DFT results

compound	method	remark	ΔG_ads (harmonic approximation, 200 °C, 10 Pa) [eV]	ΔG_ads (harmonic approximation, 300 °C, 10 Pa) [eV]	ΔG_ads (harmonic approximation, 400 °C, 10 Pa) [eV]
CF4 adsorbed on the Ru(0001) surface	r2SCAN+rVV10//rev-vdW-DF2	the same calculation in rev-vdW-DF2 missed its lab check on binding energies	0.82	1.02	1.22
MoOCl2 adsorbed on the Mo(321) surface	optB88-vdW//rev-vdW-DF2	the same calculation in rev-vdW-DF2 missed its lab check on binding energies; some starts fell apart, so it may be short-lived	-4.67	-4.37	-4.07